F absorbed interstitially beneath the Si-terminated (10-11) surface of hexagonal MoSi2, the most weakly bound atom of an adsorbed layer of 9.8 F atoms/nm² (7 per cell), with the others left on the surface, most stable site up to 2.15 Å deep by rev-vdW-DF2 (remark: a whole plane shifted sideways, so it may depend on the slab's size) -> F z-coordinate relative to the top atoms of the clean slab (positive towards vacuum) -1.39 angstrom, F–Si nearest-neighbour distance 1.78 angstrom, F–Mo nearest-neighbour distance 2.14 angstrom, distance d_F–F to the nearest neighbouring F of the overlayer 4.20 angstrom, Bader effective charge of F -0.94 e